## Bi2 In2 Se5 (No. 164)
rVV10 results
ΔHf: -0.41 eV/atom

## Hg5 Mg1 Te7 Zn1 (No. 160)
MACE-MPA-0 (machine-learned potential) results
elastic modulus C44: 12.02 GPa
isotropic Poisson ratio (VRH): 0.324
polycrystalline longitudinal sound velocity: 2.883 km/s
shear sound speed (polycrystalline): 1.472 km/s
Debye temperature from elastic wave velocities: 149.2 K